Formula & Symmetry & Method & Mean Fe Bader volume [Å^3] & Mean Ge Bader volume [Å^3] \\
\hline
FeGe2 & I4/mcm & DFT-r2SCAN & 11.4 & 15.8 \\